Calculated properties

Formula & Symmetry & Method & r2SCAN+rVV10 bulk modulus (Reuss average) at 300 K [GPa] & measured \\
\hline
cubic Laves phase LaAl$_2$ & - & r2SCAN+rVV10, Reuss's bound at 300 K & 68.8 & bulk modulus 69 GPa \\
CdInAsS & P3m1 & r2SCAN+rVV10, Reuss's bound at 300 K & 59.2 & - \\
monoclinic Ge$_3$AsP$_2$ & C2/m & r2SCAN+rVV10, Reuss's bound at 300 K & 20.2 & - \\
orthorhombic La$_2$InTe & Cmcm & r2SCAN+rVV10, Reuss's bound at 300 K & 53.2 & - \\
chalcopyrite CuAlSe2 & I-42d & r2SCAN+rVV10, Reuss's bound at 300 K & 72.4 & bulk modulus 84 GPa (chalcopyrite) \\
AlAs & - & r2SCAN+rVV10, Reuss's bound at 300 K & 76.0 & bulk modulus 75.3 GPa \\
MgTe & F-43m & r2SCAN+rVV10, Reuss's bound at 300 K & 37.8 & - \\
tetragonal MgCd$_2$ZnTe$_4$ & I-4 & r2SCAN+rVV10, Reuss's bound at 300 K & 42.6 & - \\
V(PO4)F & C2/c & r2SCAN+rVV10, Reuss's bound at 300 K & 62.1 & - \\
rhombohedral SnTe & R3m & r2SCAN+rVV10, Reuss's bound at 300 K & 34.7 & SnTe (cubic, Fm-3m): bulk modulus 43.3 GPa (single crystal, 250 K, from single-crystal elastic constants) \\